Relaxed structures from a DFT study of the reaction O-H* + TiCp(NMe2)3 → O-Ti(NMe2)3* + CpH (first ligand exchange) on hydroxylated anatase TiO2(001), with 4.7 terminal OH per nm²

They can include metastable forms and reference structures, such as a clean host or a free molecule. Learned potentials proposed many of the starting structures, and made any amorphous part.

A slab (C11H35N3O78Ti37), relaxed in r2SCAN+rVV10 with the first 63 atoms held:
164
Lattice="11.3252 0 0 0 11.3252 0 0 0 30" pbc="T T F"
H 8.209 0.358 6
H 1.219 0.565 6.51
H 5.074 3.08 6.616
O 7.602 0.597 6.709
H 11.316 2.146 6.725
O 0.296 0.587 6.818
O 3.492 0.589 6.821
H 3.692 1.567 6.768
H 7.426 2.144 6.76
O 11.254 3.138 6.787
O 4.137 3.077 6.883
O 7.269 3.125 6.881
O 0.017 5.879 7.621
O 3.733 5.895 7.627
O 7.56 5.909 7.598
O 11.28 9.149 7.622
O 3.805 9.166 7.598
O 7.571 9.197 7.658
Ti 11.31 4.165 8.206
Ti 3.755 10.856 8.22
Ti 7.536 10.867 8.233
Ti 3.772 4.221 8.28
Ti 7.527 4.213 8.252
Ti 11.322 10.812 8.269
Ti -0.001 7.499 8.414
Ti 3.772 7.538 8.405
Ti 7.549 7.511 8.417
O 5.666 11.151 8.643
O 1.909 3.917 8.657
O 9.411 4.004 8.693
O 9.453 11.131 8.65
O 5.644 4.198 8.778
O 5.663 7.532 8.775
O 9.434 7.519 8.785
O 1.884 7.566 8.78
O 1.871 10.9 8.752
O 3.765 3.738 10.233
O 7.541 3.722 10.218
O 11.323 3.737 10.187
O 7.551 11.246 10.197
O 11.315 11.25 10.237
O 3.781 11.277 10.204
O 3.774 7.502 10.328
O 7.546 7.479 10.333
O 11.324 7.494 10.337
Ti 1.874 3.714 10.639
Ti 9.431 3.734 10.633
Ti 5.655 11.305 10.639
Ti 9.438 11.298 10.65
Ti 5.659 3.75 10.664
Ti 1.887 7.501 10.727
Ti 5.658 7.518 10.728
Ti 9.437 7.509 10.728
Ti 1.89 11.271 10.658
O 1.876 1.839 11.058
O 5.665 1.846 11.059
O 9.434 1.844 11.06
O 1.883 5.615 11.093
O 5.657 5.631 11.125
O 9.435 5.617 11.103
O 1.894 9.389 11.119
O 5.66 9.404 11.093
O 9.427 9.398 11.096
O 5.646 11.284 12.6
O 9.446 11.297 12.637
O 1.882 3.726 12.675
O 5.671 3.727 12.693
O 9.413 3.729 12.68
O 1.87 7.512 12.671
O 5.661 7.518 12.698
O 9.44 7.509 12.689
O 1.883 11.292 12.652
Ti 1.875 9.412 13.042
Ti 5.66 9.41 13.03
Ti 9.443 9.415 13.032
Ti 5.657 1.829 13.069
Ti 1.868 1.853 13.112
Ti 9.451 1.863 13.102
Ti 1.869 5.607 13.091
Ti 5.664 5.59 13.12
Ti 9.433 5.597 13.127
O 3.77 9.417 13.436
O 7.548 9.424 13.424
O 11.323 9.423 13.44
O 7.546 1.821 13.507
O 3.776 1.859 13.523
O 11.314 1.87 13.545
O 3.772 5.631 13.527
O 11.316 5.597 13.549
O 7.538 5.638 13.578
O 5.668 1.361 14.958
O 1.889 6.028 14.992
O 1.885 9.372 14.998
O 5.663 9.434 14.981
O 9.434 9.381 14.979
O 1.909 1.576 15.058
O 9.393 1.622 15.081
O 5.624 5.763 15.117
O 9.447 5.838 15.087
Ti 7.55 9.379 15.344
Ti 3.773 9.394 15.351
Ti 11.321 9.391 15.376
Ti 7.539 1.341 15.45
Ti 3.79 1.36 15.47
Ti 0.008 6.069 15.528
Ti 3.764 6.078 15.472
Ti 11.321 1.408 15.565
Ti 7.55 6.043 15.553
O 3.815 7.748 16.137
O 7.525 7.749 16.142
O 11.302 7.758 16.189
O 3.744 11.016 16.179
O 7.594 11.015 16.159
O 11.314 10.995 16.217
O 0.018 2.447 16.911
O 4.076 2.459 16.864
O 7.142 2.474 16.871
H 3.837 3.436 16.886
H 0.129 3.952 16.92
O 3.373 4.917 16.876
O 0.271 4.963 16.903
H 6.178 2.49 17.033
H 7.463 4.035 16.992
H 2.41 4.888 17.037
O 7.56 5.025 16.996
H 10.235 11.167 18.16
H 2.702 0.529 18.313
H 9.208 3.298 18.327
H 0.735 1.928 18.352
H 1.193 10.971 18.569
H 9.727 4.935 18.664
H 8.234 1.499 18.751
H 2.971 2.693 18.906
C 1.876 0.368 19.009
C 9.341 4.022 19.124
C 9.843 0.03 19.151
N 1.169 1.64 19.262
C 8.794 0.911 19.461
C 2.137 2.706 19.611
H 1.638 3.672 19.561
H 8.366 4.257 19.568
H 2.285 11.292 19.939
N 10.278 3.532 20.127
H 11.305 5.359 20.198
C 10.301 10.774 20.363
H 11.108 10.061 20.458
Ti 10.786 1.763 20.56
H 2.515 2.551 20.622
C 8.613 0.902 20.865
C 10.823 4.653 20.885
H 7.894 1.495 21.412
H 10.023 5.199 21.405
C 9.529 11.299 21.422
H 0.236 4.324 21.615
H 1.724 0.401 21.904
N 0.265 1.862 22.291
H 9.638 11.06 22.469
C 1.228 0.886 22.746
H 10.079 3.121 23.032
H 0.759 0.102 23.361
H 2.007 1.363 23.357
C 10.871 2.463 23.393
H 10.409 1.698 24.036
H 0.218 3.061 24.023

A slab (C11H35N3O78Ti37), relaxed in r2SCAN+rVV10 with the first 63 atoms held:
164
Lattice="11.3252 0 0 0 11.3252 0 0 0 30" pbc="T T F"
H 8.209 0.358 6
H 1.219 0.565 6.51
H 5.074 3.08 6.616
O 7.602 0.597 6.709
H 11.316 2.146 6.725
O 0.296 0.587 6.818
O 3.492 0.589 6.821
H 3.692 1.567 6.768
H 7.426 2.144 6.76
O 11.254 3.138 6.787
O 4.137 3.077 6.883
O 7.269 3.125 6.881
O 0.017 5.879 7.621
O 3.733 5.895 7.627
O 7.56 5.909 7.598
O 11.28 9.149 7.622
O 3.805 9.166 7.598
O 7.571 9.197 7.658
Ti 11.31 4.165 8.206
Ti 3.755 10.856 8.22
Ti 7.536 10.867 8.233
Ti 3.772 4.221 8.28
Ti 7.527 4.213 8.252
Ti 11.322 10.812 8.269
Ti -0.001 7.499 8.414
Ti 3.772 7.538 8.405
Ti 7.549 7.511 8.417
O 5.666 11.151 8.643
O 1.909 3.917 8.657
O 9.411 4.004 8.693
O 9.453 11.131 8.65
O 5.644 4.198 8.778
O 5.663 7.532 8.775
O 9.434 7.519 8.785
O 1.884 7.566 8.78
O 1.871 10.9 8.752
O 3.765 3.738 10.233
O 7.541 3.722 10.218
O 11.323 3.737 10.187
O 7.551 11.246 10.197
O 11.315 11.25 10.237
O 3.781 11.277 10.204
O 3.774 7.502 10.328
O 7.546 7.479 10.333
O 11.324 7.494 10.337
Ti 1.874 3.714 10.639
Ti 9.431 3.734 10.633
Ti 5.655 11.305 10.639
Ti 9.438 11.298 10.65
Ti 5.659 3.75 10.664
Ti 1.887 7.501 10.727
Ti 5.658 7.518 10.728
Ti 9.437 7.509 10.728
Ti 1.89 11.271 10.658
O 1.876 1.839 11.058
O 5.665 1.846 11.059
O 9.434 1.844 11.06
O 1.883 5.615 11.093
O 5.657 5.631 11.125
O 9.435 5.617 11.103
O 1.894 9.389 11.119
O 5.66 9.404 11.093
O 9.427 9.398 11.096
O 5.648 11.285 12.601
O 9.438 11.297 12.639
O 1.866 3.721 12.673
O 5.672 3.722 12.695
O 9.431 3.725 12.681
O 1.886 7.512 12.669
O 5.656 7.517 12.7
O 9.429 7.508 12.688
O 1.885 11.293 12.655
Ti 1.884 9.412 13.04
Ti 5.655 9.408 13.031
Ti 9.429 9.416 13.029
Ti 5.655 1.826 13.077
Ti 1.885 1.858 13.103
Ti 9.436 1.867 13.099
Ti 1.879 5.611 13.093
Ti 5.665 5.587 13.123
Ti 9.433 5.603 13.126
O 3.769 9.415 13.439
O 7.542 9.413 13.424
O 11.32 9.389 13.428
O 7.555 1.816 13.516
O 3.767 1.85 13.526
O 3.774 5.611 13.528
O 11.32 5.601 13.542
O 11.314 1.811 13.551
O 7.541 5.623 13.574
O 5.666 1.388 14.961
O 1.892 6.053 14.984
O 1.877 9.414 14.996
O 9.431 9.416 14.974
O 5.659 9.471 14.982
O 1.89 1.676 15.078
O 9.415 1.71 15.11
O 5.628 5.789 15.113
O 9.451 5.867 15.074
Ti 7.543 9.406 15.348
Ti 11.316 9.402 15.346
Ti 3.77 9.427 15.359
Ti 0.005 1.422 15.52
Ti 3.79 1.403 15.502
Ti 7.538 1.384 15.475
Ti 0.011 6.099 15.508
Ti 3.766 6.1 15.479
Ti 7.552 6.06 15.55
O 3.81 7.775 16.125
O 7.525 7.775 16.132
O 7.599 11.052 16.15
O 11.291 11.078 16.111
O 11.295 7.791 16.159
O 3.732 11.052 16.17
O 4.108 2.503 16.867
O 7.108 2.517 16.865
H 3.844 3.468 16.943
O 0.271 5.035 16.905
O 3.393 4.964 16.888
O 0.068 2.491 17.003
H 0.206 4.035 16.96
H 7.448 4.056 17.026
O 7.591 5.042 16.98
H 6.15 2.523 17.065
H 2.455 4.975 17.151
H 10.841 2.38 17.801
H 9.428 4.017 18.149
H 5.331 4.269 18.613
H 9.694 6.071 18.715
H 8.439 7.306 18.7
H 8.2 1.803 19.012
C 9.633 3.502 19.076
C 9.135 6.755 19.347
H 5.712 2.01 19.486
C 8.966 2.343 19.547
H 5.993 5.66 19.478
C 5.556 4.672 19.611
H 9.839 7.491 19.766
H 11.17 4.8 20.038
C 10.531 3.932 20.09
H 4.593 4.773 20.133
N 6.455 3.804 20.339
N 8.418 6.068 20.401
C 5.892 2.477 20.468
H 7.001 7.623 20.571
C 9.427 2.081 20.852
Ti 8.244 4.214 20.896
H 6.548 1.821 21.044
H 4.922 2.511 20.985
C 10.399 3.057 21.182
C 7.695 7.045 21.2
H 9.094 1.282 21.498
H 8.385 7.767 21.663
H 7.119 6.561 21.988
H 10.929 3.125 22.119
N 8.007 4.319 22.809
H 6.043 3.613 22.945
H 9.911 5.172 23.053
C 6.858 3.931 23.591
C 9.082 4.789 23.652
H 6.498 4.771 24.207
H 7.094 3.11 24.287
H 9.473 3.998 24.313
H 8.739 5.61 24.299

A slab (C11H35N3O78Ti37), relaxed in r2SCAN+rVV10 with the first 63 atoms held:
164
Lattice="11.3252 0 0 0 11.3252 0 0 0 30" pbc="T T F"
H 8.209 0.358 6
H 1.219 0.565 6.51
H 5.074 3.08 6.616
O 7.602 0.597 6.709
H 11.316 2.146 6.725
O 0.296 0.587 6.818
O 3.492 0.589 6.821
H 3.692 1.567 6.768
H 7.426 2.144 6.76
O 11.254 3.138 6.787
O 4.137 3.077 6.883
O 7.269 3.125 6.881
O 0.017 5.879 7.621
O 3.733 5.895 7.627
O 7.56 5.909 7.598
O 11.28 9.149 7.622
O 3.805 9.166 7.598
O 7.571 9.197 7.658
Ti 11.31 4.165 8.206
Ti 3.755 10.856 8.22
Ti 7.536 10.867 8.233
Ti 3.772 4.221 8.28
Ti 7.527 4.213 8.252
Ti 11.322 10.812 8.269
Ti -0.001 7.499 8.414
Ti 3.772 7.538 8.405
Ti 7.549 7.511 8.417
O 5.666 11.151 8.643
O 1.909 3.917 8.657
O 9.411 4.004 8.693
O 9.453 11.131 8.65
O 5.644 4.198 8.778
O 5.663 7.532 8.775
O 9.434 7.519 8.785
O 1.884 7.566 8.78
O 1.871 10.9 8.752
O 3.765 3.738 10.233
O 7.541 3.722 10.218
O 11.323 3.737 10.187
O 7.551 11.246 10.197
O 11.315 11.25 10.237
O 3.781 11.277 10.204
O 3.774 7.502 10.328
O 7.546 7.479 10.333
O 11.324 7.494 10.337
Ti 1.874 3.714 10.639
Ti 9.431 3.734 10.633
Ti 5.655 11.305 10.639
Ti 9.438 11.298 10.65
Ti 5.659 3.75 10.664
Ti 1.887 7.501 10.727
Ti 5.658 7.518 10.728
Ti 9.437 7.509 10.728
Ti 1.89 11.271 10.658
O 1.876 1.839 11.058
O 5.665 1.846 11.059
O 9.434 1.844 11.06
O 1.883 5.615 11.093
O 5.657 5.631 11.125
O 9.435 5.617 11.103
O 1.894 9.389 11.119
O 5.66 9.404 11.093
O 9.427 9.398 11.096
O 5.645 11.284 12.602
O 9.444 11.295 12.633
O 1.887 3.726 12.676
O 5.669 3.728 12.692
O 9.413 3.729 12.681
O 1.873 7.512 12.67
O 5.666 7.517 12.7
O 9.442 7.509 12.689
O 1.885 11.292 12.652
Ti 1.877 9.412 13.042
Ti 5.661 9.411 13.03
Ti 9.446 9.415 13.032
Ti 5.649 1.83 13.071
Ti 1.869 1.853 13.111
Ti 9.446 1.861 13.097
Ti 1.874 5.608 13.092
Ti 5.672 5.59 13.122
Ti 9.436 5.598 13.126
O -0.001 9.425 13.442
O 3.771 9.418 13.436
O 7.55 9.425 13.425
O 7.541 1.82 13.501
O 3.773 1.857 13.528
O 11.313 1.867 13.538
O 3.78 5.635 13.53
O 11.321 5.598 13.545
O 7.542 5.635 13.583
O 5.663 1.38 14.968
O 1.894 6.031 14.991
O 1.887 9.37 14.998
O 5.664 9.432 14.981
O 9.435 9.384 14.982
O 1.904 1.578 15.057
O 9.39 1.594 15.065
O 5.633 5.75 15.13
O 9.453 5.847 15.081
Ti 7.552 9.376 15.343
Ti 7.535 1.335 15.441
Ti 3.774 9.395 15.353
Ti 11.324 9.392 15.379
Ti 3.782 1.361 15.484
Ti 11.315 1.398 15.549
Ti 0.012 6.076 15.523
Ti 3.772 6.078 15.473
Ti 7.56 6.037 15.564
O 3.824 7.748 16.136
O 7.526 7.744 16.142
O 11.304 7.762 16.193
O 3.742 11.016 16.182
O 7.584 11.012 16.156
O 11.324 10.995 16.223
O 4.047 2.451 16.887
O 7.187 2.48 16.866
O 11.297 2.46 16.878
H 3.829 3.431 16.899
H 0.121 3.955 16.881
O 3.37 4.921 16.876
O 0.269 4.965 16.893
H 7.541 4.036 17.006
H 2.405 4.899 17.028
O 7.621 5.027 17.018
H 6.229 2.503 17.055
H 10.51 11.007 18.279
H 8.498 1.425 18.445
H 0.566 1.952 18.353
H 2.702 0.859 18.591
H 9.917 3.378 18.616
H 2.551 3.139 18.763
H 1.336 11.119 18.965
C 9.953 11.229 19.179
C 1.878 0.68 19.287
C 8.879 0.82 19.256
N 0.972 1.848 19.312
H 9.971 5 19.279
H 1.115 3.955 19.426
C 9.554 3.999 19.443
H 8.462 4.066 19.364
C 1.762 3.084 19.516
H 2.282 0.513 20.288
H 2.226 3.07 20.502
C 10.146 10.671 20.461
C 8.415 0.844 20.587
Ti 10.605 1.698 20.635
N 9.971 3.47 20.737
H 10.896 9.94 20.725
H 7.617 1.463 20.968
C 9.202 11.261 21.337
C 9.449 4.239 21.84
H 8.353 4.305 21.79
H 9.834 5.267 21.816
H 0.731 3.492 22.2
N 0.206 1.444 22.293
H 9.098 11.064 22.393
C 0.896 2.615 22.823
H 9.724 3.787 22.793
H 11.301 10.738 22.804
H 1.978 2.435 22.883
C 0.441 0.321 23.175
H 1.518 0.13 23.279
H 0.547 2.843 23.84
H 0.054 0.525 24.184

A slab (C11H35N3O78Ti37), relaxed in r2SCAN+rVV10 with the first 63 atoms held:
164
Lattice="11.3252 0 0 0 11.3252 0 0 0 30" pbc="T T F"
H 8.209 0.358 6
H 1.219 0.565 6.51
H 5.074 3.08 6.616
O 7.602 0.597 6.709
H 11.316 2.146 6.725
O 0.296 0.587 6.818
O 3.492 0.589 6.821
H 3.692 1.567 6.768
H 7.426 2.144 6.76
O 11.254 3.138 6.788
O 4.137 3.077 6.883
O 7.269 3.125 6.881
O 0.017 5.879 7.621
O 3.733 5.895 7.627
O 7.56 5.909 7.598
O 11.28 9.149 7.622
O 3.805 9.166 7.598
O 7.571 9.197 7.658
Ti 11.31 4.165 8.206
Ti 3.755 10.856 8.22
Ti 7.536 10.867 8.233
Ti 3.772 4.221 8.28
Ti 7.527 4.213 8.252
Ti 11.322 10.812 8.269
Ti -0.001 7.499 8.414
Ti 3.772 7.538 8.405
Ti 7.549 7.511 8.417
O 9.453 11.131 8.65
O 5.666 11.151 8.643
O 1.91 3.917 8.657
O 9.411 4.004 8.693
O 5.644 4.198 8.778
O 5.663 7.532 8.775
O 9.434 7.519 8.785
O 1.884 7.566 8.78
O 1.871 10.9 8.752
O 3.765 3.738 10.233
O 7.541 3.722 10.218
O 11.323 3.737 10.187
O 7.551 11.246 10.197
O 11.315 11.25 10.237
O 3.781 11.277 10.204
O 3.774 7.502 10.328
O 7.546 7.479 10.333
O 11.324 7.494 10.337
Ti 1.874 3.714 10.639
Ti 9.431 3.734 10.633
Ti 5.655 11.305 10.639
Ti 9.438 11.298 10.65
Ti 5.659 3.75 10.664
Ti 1.887 7.501 10.727
Ti 5.658 7.518 10.728
Ti 9.437 7.51 10.728
Ti 1.89 11.271 10.658
O 1.876 1.839 11.058
O 5.665 1.846 11.06
O 9.434 1.844 11.06
O 1.883 5.615 11.093
O 5.657 5.632 11.125
O 9.435 5.617 11.103
O 1.894 9.389 11.119
O 5.66 9.404 11.093
O 9.427 9.398 11.096
O 1.898 11.282 12.636
O 5.669 11.297 12.624
O 9.423 11.294 12.633
O 1.881 3.722 12.675
O 5.657 3.731 12.692
O 9.437 3.73 12.681
O 1.877 7.506 12.681
O 5.668 7.521 12.695
O 9.423 7.51 12.685
Ti 1.885 9.405 13.036
Ti 5.673 9.417 13.032
Ti 9.421 9.414 13.03
Ti 1.897 1.84 13.085
Ti 5.682 1.841 13.111
Ti 9.423 1.86 13.095
Ti 1.867 5.596 13.099
Ti 5.66 5.594 13.115
Ti 9.425 5.599 13.122
O 3.776 9.426 13.428
O 7.547 9.431 13.437
O 11.319 9.412 13.423
O 0.004 1.816 13.505
O 3.775 1.848 13.535
O 7.56 1.867 13.532
O 3.767 5.645 13.526
O 11.315 5.613 13.547
O 7.532 5.626 13.573
O 1.881 1.504 15.016
O 5.653 1.52 15.036
O 1.885 5.908 15.035
O 1.885 9.395 14.988
O 5.66 9.418 14.984
O 9.434 9.377 14.982
O 9.478 1.595 15.061
O 5.619 5.796 15.11
O 9.438 5.869 15.069
Ti 3.775 9.41 15.339
Ti 11.318 9.373 15.338
Ti 7.548 9.39 15.378
Ti 11.322 1.347 15.453
Ti 3.778 1.375 15.496
Ti 3.771 6.088 15.476
Ti 11.316 6.066 15.527
Ti 7.556 1.388 15.551
Ti 7.545 6.043 15.551
O 3.782 7.756 16.12
O 11.314 11.015 16.137
O 0.001 7.757 16.159
O 7.521 7.75 16.179
O 3.772 11.021 16.178
O 7.57 10.982 16.234
O 0.222 2.447 16.944
O 3.682 2.44 16.928
O 7.556 2.443 16.878
H 3.701 3.44 16.931
H 7.545 3.933 16.933
O 7.557 4.956 16.931
H 0.031 4.042 16.995
O 0.097 5.034 16.976
O 3.511 5.002 16.978
H 1.141 2.39 17.25
H 2.587 5.07 17.269
H 7.476 1.587 18.347
H 5.858 11.14 18.254
H 5.209 1.42 18.573
H 8.008 10.6 18.631
H 9.808 2.449 18.735
H 5.484 5.466 18.676
H 8.741 4.864 18.804
C 5.824 0.625 18.988
N 7.196 1.123 19.24
H 4.294 3.436 19.16
H 9.13 0.303 19.53
H 6.973 5.87 19.524
C 8.095 11.299 19.464
C 9.544 2.984 19.636
C 5.991 5.426 19.645
C 8.995 4.277 19.675
H 5.386 0.254 19.917
N 6.075 4.056 20.112
C 4.732 3.477 20.162
H 5.406 6.027 20.355
H 7.816 10.788 20.387
H 4.741 2.465 20.571
Ti 7.36 2.784 20.634
H 4.08 4.09 20.798
C 9.69 2.528 20.971
C 8.78 4.618 21.032
H 10.079 1.567 21.275
H 8.341 5.535 21.396
C 9.224 3.54 21.837
H 8.219 0.55 22.307
N 6.694 2.005 22.261
H 5.19 3.414 22.682
C 7.435 0.963 22.942
H 9.185 3.49 22.914
C 5.694 2.568 23.144
H 6.771 0.135 23.224
H 4.938 1.819 23.417
H 7.905 1.337 23.865
H 6.155 2.919 24.08

A slab (C6H29N3O78Ti37), relaxed in r2SCAN+rVV10 with the first 63 atoms held:
153
Lattice="11.3252 0 0 0 11.3252 0 0 0 30" pbc="T T F"
H 8.209 0.358 6
H 1.219 0.565 6.51
H 5.074 3.08 6.616
O 7.602 0.597 6.709
H 11.316 2.146 6.725
O 0.296 0.587 6.818
O 3.492 0.589 6.821
H 3.692 1.567 6.768
H 7.426 2.144 6.76
O 11.254 3.138 6.787
O 4.137 3.077 6.883
O 7.269 3.125 6.881
O 0.017 5.879 7.621
O 3.733 5.895 7.627
O 7.56 5.909 7.598
O 11.28 9.149 7.622
O 3.805 9.166 7.598
O 7.571 9.197 7.658
Ti 11.31 4.165 8.206
Ti 3.755 10.856 8.22
Ti 7.536 10.867 8.233
Ti 3.772 4.221 8.28
Ti 7.527 4.213 8.252
Ti 11.322 10.812 8.269
Ti -0.001 7.499 8.414
Ti 3.772 7.538 8.405
Ti 7.549 7.511 8.417
O 5.666 11.151 8.643
O 1.909 3.917 8.657
O 9.411 4.004 8.693
O 9.453 11.131 8.65
O 5.644 4.198 8.778
O 5.663 7.532 8.775
O 9.434 7.519 8.785
O 1.884 7.566 8.78
O 1.871 10.9 8.752
O 3.765 3.738 10.233
O 7.541 3.722 10.218
O 11.323 3.737 10.187
O 7.551 11.246 10.197
O 11.315 11.25 10.237
O 3.781 11.277 10.204
O 3.774 7.502 10.328
O 7.546 7.479 10.333
O 11.324 7.494 10.337
Ti 1.874 3.714 10.639
Ti 9.431 3.734 10.633
Ti 5.655 11.305 10.639
Ti 9.438 11.298 10.65
Ti 5.659 3.75 10.664
Ti 1.887 7.501 10.727
Ti 5.658 7.518 10.728
Ti 9.437 7.509 10.728
Ti 1.89 11.271 10.658
O 1.876 1.839 11.058
O 5.665 1.846 11.059
O 9.434 1.844 11.06
O 1.883 5.615 11.093
O 5.657 5.631 11.125
O 9.435 5.617 11.103
O 1.894 9.389 11.119
O 5.66 9.404 11.093
O 9.427 9.398 11.096
O 5.656 11.302 12.629
O 9.422 11.281 12.608
O 1.863 3.724 12.671
O 5.664 3.735 12.697
O 9.443 3.722 12.679
O 1.899 7.499 12.691
O 5.639 7.532 12.674
O 9.431 7.505 12.695
O 1.901 11.291 12.653
Ti 1.904 9.408 13.043
Ti 5.647 9.425 13.035
Ti 9.428 9.404 13.027
Ti 9.428 1.835 13.068
Ti 1.902 1.855 13.098
Ti 5.652 1.856 13.11
Ti 1.882 5.598 13.123
Ti 5.638 5.618 13.105
Ti 9.437 5.579 13.111
O -0.001 9.405 13.415
O 7.541 9.423 13.43
O 0 1.803 13.499
O 3.767 1.861 13.539
O 7.556 1.85 13.522
O 7.548 5.64 13.531
O 3.776 9.439 13.451
O 3.764 5.598 13.556
O 11.31 5.624 13.555
O 9.455 1.424 14.971
O 5.663 6.035 15.008
O 1.881 9.364 14.987
O 5.661 9.401 14.994
O 9.437 9.434 14.973
O 1.836 1.643 15.089
O 5.694 1.578 15.051
O 9.406 5.739 15.118
O 1.882 5.852 15.083
Ti 7.544 9.412 15.349
Ti 11.323 9.365 15.324
Ti 11.321 1.341 15.439
Ti 3.772 9.417 15.396
Ti 7.566 1.382 15.488
Ti 11.318 6.028 15.543
Ti 3.779 6.095 15.535
Ti 7.54 6.088 15.474
Ti 3.788 1.42 15.551
O 11.281 7.735 16.123
O 7.604 7.758 16.124
O 0.046 11.016 16.124
O 3.747 7.776 16.201
O 3.738 11.013 16.22
O 7.551 11.031 16.171
O 3.779 2.531 16.827
O 7.872 2.49 16.861
H 7.617 3.46 16.915
H 3.926 3.981 16.888
O 7.167 4.95 16.897
O 3.991 5.009 16.924
O 10.916 2.394 16.971
H 9.938 2.485 16.994
O 0.053 5.022 16.997
H 6.216 4.934 17.108
H 2.366 2.562 17.838
H 1.796 6.358 18.146
H 0.838 0.747 18.31
Ti 0.159 3.89 18.438
N 1.856 2.558 18.746
H 2.478 0.546 18.95
C 1.56 1.135 19.025
H 8.488 1.943 19.238
C 1.63 6.362 19.22
H 7.985 4.354 19.301
H 10.164 1.407 19.359
N 9.904 3.496 19.389
H 3.203 4.037 19.409
H 9.312 5.505 19.503
H 1.151 7.313 19.492
N 0.803 5.242 19.632
C 9.454 2.156 19.712
H 3.736 2.368 19.693
C 2.876 3.043 19.702
H 2.612 6.337 19.714
C 8.954 4.515 19.787
H 1.159 1.041 20.035
H 2.45 3.079 20.705
H 9.342 2.036 20.798
H 8.798 4.499 20.875
C 0.599 5.26 21.064
H 11.303 4.421 21.379
H 0.11 6.194 21.378
H 1.556 5.207 21.604

A slab (C6H29N3O78Ti37), relaxed in r2SCAN+rVV10 with the first 63 atoms held:
153
Lattice="11.3252 0 0 0 11.3252 0 0 0 30" pbc="T T F"
H 8.209 0.358 6
H 1.219 0.565 6.51
H 5.074 3.08 6.616
O 7.602 0.597 6.709
H 11.316 2.146 6.725
O 0.296 0.587 6.818
O 3.492 0.589 6.821
H 3.692 1.567 6.768
H 7.426 2.144 6.76
O 11.254 3.138 6.787
O 4.137 3.077 6.883
O 7.269 3.125 6.881
O 0.017 5.879 7.621
O 3.733 5.895 7.627
O 7.56 5.909 7.598
O 11.28 9.149 7.622
O 3.805 9.166 7.598
O 7.571 9.197 7.658
Ti 11.31 4.165 8.206
Ti 3.755 10.856 8.22
Ti 7.536 10.867 8.233
Ti 3.772 4.221 8.28
Ti 7.527 4.213 8.252
Ti 11.322 10.812 8.269
Ti -0.001 7.499 8.414
Ti 3.772 7.538 8.405
Ti 7.549 7.511 8.417
O 5.666 11.151 8.643
O 1.909 3.917 8.657
O 9.411 4.004 8.693
O 9.453 11.131 8.65
O 5.644 4.198 8.778
O 5.663 7.532 8.775
O 9.434 7.519 8.785
O 1.884 7.566 8.78
O 1.871 10.9 8.752
O 3.765 3.738 10.233
O 7.541 3.722 10.218
O 11.323 3.737 10.187
O 7.551 11.246 10.197
O 11.315 11.25 10.237
O 3.781 11.277 10.204
O 3.774 7.502 10.328
O 7.546 7.479 10.333
O 11.324 7.494 10.337
Ti 1.874 3.714 10.639
Ti 9.431 3.734 10.633
Ti 5.655 11.305 10.639
Ti 9.438 11.298 10.65
Ti 5.659 3.75 10.664
Ti 1.887 7.501 10.727
Ti 5.658 7.518 10.728
Ti 9.437 7.509 10.728
Ti 1.89 11.271 10.658
O 1.876 1.839 11.058
O 5.665 1.846 11.059
O 9.434 1.844 11.06
O 1.883 5.615 11.093
O 5.657 5.631 11.125
O 9.435 5.617 11.103
O 1.894 9.389 11.119
O 5.66 9.404 11.093
O 9.427 9.398 11.096
O 5.647 11.297 12.621
O 9.421 11.288 12.619
O 1.872 3.725 12.671
O 5.662 3.731 12.693
O 9.437 3.725 12.683
O 1.905 7.501 12.688
O 5.642 7.521 12.695
O 9.433 7.514 12.684
O 1.906 11.291 12.653
Ti 1.908 9.41 13.041
Ti 5.644 9.418 13.034
Ti 9.43 9.412 13.024
Ti 5.643 1.843 13.104
Ti 9.416 1.848 13.075
Ti 1.906 1.858 13.093
Ti 1.89 5.603 13.121
Ti 5.645 5.598 13.12
Ti 9.441 5.595 13.105
O 0.001 9.409 13.412
O 3.776 9.435 13.449
O 7.541 9.432 13.422
O 7.547 1.842 13.519
O 11.323 1.79 13.497
O 3.76 1.86 13.532
O 7.543 5.649 13.534
O 11.321 5.619 13.531
O 3.777 5.614 13.579
O 5.679 1.522 15.027
O 9.446 1.533 15.003
O 1.883 9.367 14.987
O 5.662 9.421 14.99
O 9.437 9.421 14.97
O 1.837 1.662 15.093
O 5.683 5.81 15.112
O 1.867 5.876 15.07
O 9.43 5.862 15.057
Ti 0 9.383 15.318
Ti 7.544 9.421 15.336
Ti 0.002 1.367 15.428
Ti 3.773 9.405 15.395
Ti 7.545 1.385 15.492
Ti 7.534 6.09 15.486
Ti 11.316 6.07 15.516
Ti 3.787 1.401 15.555
Ti 3.766 6.056 15.571
O 7.565 7.762 16.107
O 11.299 7.764 16.133
O 0.028 11.041 16.105
O 3.78 7.755 16.186
O 3.725 10.994 16.229
O 7.574 11.031 16.166
O 3.813 2.5 16.832
O 7.689 2.464 16.898
H 3.838 3.987 16.934
O 10.974 2.426 16.987
H 10.002 2.516 17
H 7.572 3.455 16.958
O 3.724 5.001 16.981
O 7.71 5.019 16.999
O 11.27 5.067 16.987
H 8.591 5.096 17.394
H 2.407 2.593 17.842
H 1.585 6.597 18.057
H 0.882 0.793 18.305
Ti 0.207 3.947 18.416
N 1.896 2.604 18.749
H 2.502 0.592 18.993
C 1.585 1.186 19.036
C 1.581 6.509 19.14
H 10.129 1.458 19.2
H 8.474 2.066 19.243
N 9.966 3.552 19.413
H 3.239 4.082 19.425
H 2.626 6.489 19.479
H 8.077 4.462 19.626
N 0.866 5.322 19.57
H 1.113 7.41 19.561
C 9.479 2.203 19.659
H 3.789 2.411 19.668
C 2.924 3.079 19.702
H 9.467 5.554 19.804
H 1.154 1.103 20.035
C 9.1 4.549 20.013
H 9.438 2.004 20.738
H 2.512 3.087 20.711
C 0.802 5.262 21.015
H 9.051 4.42 21.104
H 0.29 4.358 21.348
H 0.266 6.132 21.418
H 1.808 5.274 21.458
